Calculated properties

Task: estimate the DFT (PBEsol) result for Pb2TiSiO6 (Fm-3m).
Answer: lowest optical phonon at the zone centre (negative if imaginary) 83.95 cm⁻¹, mean electronic relative permittivity 7.371, long-wavelength refractive index (mean over directions) 2.715 and birefringence (extraordinary less ordinary index) 0.000